Task: estimate the DFT-r2SCAN result for TaMgN2 [I4_1/amd].
Answer: E_f -1.29 eV/atom

Task: estimate the DFT-r2SCAN result for La2BeN2 [I4/mmm].
Answer: E_f -1.21 eV/atom